Computed values

When Zn₄S₃Te (space group P-4m2) is calculated with EV93, the calculated largest energy gap near the Fermi level is 1.786 eV and the calculated energy separation between the highest filled and lowest empty states is 1.786 eV.
We ran r2SCAN+D3(BJ)-ATM on platinum-site beryllium in MgAgAs-type PtTiGe (on 1 of 8 sublattice sites) and found that its substitutional energy is 3.89 eV.
We ran HSE06 on the (11-20) surface of Sc₂Te₃ (space group R-3) (d_slab = 3.5 Å) and found that its calculated band-gap energy is 1.62 eV.
When the (10-10) surface of In₂CuNi₂ (space group P-3m1) (d_slab = 7.1 Å) is calculated with HSE06 (remark: doubtful), the work function φ is 4.29 eV.